DFT results

single Os adatom on monolayer WSe2
functional: transition-state theory on r²SCAN+rVV10
remark: this method missed its lab check on barriers; the adatom is metastable, as it's lower once it enters or rearranges the surface; assumes that the spin changes freely along the path
rate constant k_hop(25 °C) per path, easiest direction: 3.3e-05 s⁻¹
rate constant k_hop(100 °C) per path, easiest direction: 0.13 s⁻¹
rate constant k_hop(250 °C) per path, easiest direction: 1600 s⁻¹
rate constant k_hop(400 °C) per path, easiest direction: 290000 s⁻¹

Be-substituted rocksalt ZnO (4 Be_Zn per 16-f.u. cell), one quasi-random cell, stress-free
functional: HSE06 on r²SCAN+rVV10 geometries
remark: not checked against measurements; the rock-salt cell is probably only metastable; the rock-salt cell is far from its ideal form; functionals give different forms of the rock-salt cell
energy relative to 0.75 wurtzite ZnO + 0.25 wurtzite BeO: 448.9 meV per formula unit

GeSe2 (amorphous), one NH3 molecule, at one cell's bottleneck, centred 2 Å from the nearest atom of the undisturbed glass, closest contact H to Se 2.40 Å
functional: transition-state theory on r²SCAN+rVV10
remark: not checked against measurements; a learned potential made the glass; may hold only below about 10^2 Pa; a lower path may be missing; the top is approximate, as no saddle converged; uncertain by an order of magnitude or more; a real film may be far more permeable
log10 P at 25 °C for that cell (dilute-gas permeability P in mol/(m·s·Pa)): -21.8

C6H6* on Si/Ti-terminated Ti5Si3(0001)
functional: optB88-vdW//rev-vdW-DF2
remark: the same calculation in rev-vdW-DF2 missed its lab check on binding energies; the program warned about an electronic state
Gibbs free energy change on adsorption (harmonic) at 200 °C and 10 Pa: -0.59 eV
Gibbs free energy change on adsorption (harmonic) at 300 °C and 10 Pa: -0.33 eV
Gibbs free energy change on adsorption (harmonic) at 400 °C and 10 Pa: -0.08 eV

near-interface Si_Hf in an a-HfO2/a-SiO2 stack, 0.3 Å into the amorphous HfO2 from interface 2, at a site bonded to 7 O
functional: TASK
remark: one site in one model; a metastable level in HSE06; the glass itself may hold the carrier; involves a charge at which the stack's own anions bond to each other; not converged with the cell's size; the same calculation in HSE06 missed its lab check
thermodynamic transition level ε(+2/+1) relative to the valence band maximum of amorphous HfO2: 0.52 eV

β-silicon nitride, Rh-for-Si substitution, charge 0, spin 1/2, about Cs symmetry, nucleus: N with 2 Si at 1.73 Å and 1 Rh at 2.00 Å, 2.0 Å from the atom with the most spin
functional: r²SCAN on HSE06 geometries
¹⁴N NQCC: -3.14 MHz
site spin magnetisation (Voronoi-cell integration): 0.062 electrons

α-alumina, Ag interstitial, charge +2, spin 1/2, about Ci symmetry, nucleus: Al with 6 O at 1.82 to 1.99 Å, 3.71 Å from the atom with the most spin, mean of 2 alike
functional: HSE06
quadrupole coupling constant C_Q(²⁷Al): -3.00 MHz
η_EFG: 0.82
site spin magnetisation (Voronoi-cell integration): 0.002 electrons
p-orbital spin population in the atom's PAW sphere: 0.001 electrons
d-projected spin magnetization within the atom's PAW sphere: 0.001 electrons

the reaction W(C6H6)* → W* + C6H6* on W(110)
functional: r²SCAN+rVV10//rev-vdW-DF2
remark: this method puts whole depositions too far uphill; an adsorbate's ring lies on the surface, and has nearly left its metal
reaction energy with each species adsorbed separately: -0.08 eV

diamond (carbon), substitutional S impurity neighboring a substitutional O impurity, charge +1, spin 1/2, about Cs symmetry, nucleus: S with 3 C at 1.68 to 1.72 Å, part of the defect, 2.71 Å from the atom with the most spin
functional: PBEsol on HSE06 geometries
remark: the isotropic part lacks core polarization
A_iso(³³S): 32.8 MHz
³³S axial hyperfine coupling constant b (where A∥ = a + 2b): 2.20 MHz

elementary step HCOOH* → COOH* + H* on C2H5-covered Ru(10-15) with 5.9 preadsorbed C2H5 per nm², 1.35 nm² cell
functional: rev-vdW-DF2
remark: this method missed its lab check on clean surfaces' barriers; the layer has a lower arrangement that the search missed; the search may have missed a lower arrangement of the layer; any barrier to entering the layer is left out
apparent activation barrier, referenced to the gas-phase reactant: 0.22 eV

amorphous In-Ga-O with In:Ga = 1:5, O atom (bonded to 3 Ga; 2.84 Å from the defect) at an O vacancy holding one H (charge +1; as H on metal; the missing O was bonded to 1 In and 2 Ga; nearest metals Ga at 1.9 Å, Ga at 2.1 Å, In at 2.2 Å, Ga at 3.6 Å and Ga at 3.6 Å)
functional: r2SCAN
remark: such values missed their lab check; a learned potential made the glass
¹⁷O QCC (C_Q): 6.63 MHz
quadrupolar asymmetry: 0.17

an N vacancy with added 2 H near the interface of Si3N4 on Si(001), 3.7 Å into the amorphous Si3N4 from interface 1
functional: TASK
remark: one site in one model; one charge is only metastable; the passivant doesn't stay bonded at the defect; the same calculation in HSE06 missed its lab check
trap energy E_T − E_V for the +1/0 transition, referenced to the Si valence band: 1.30 eV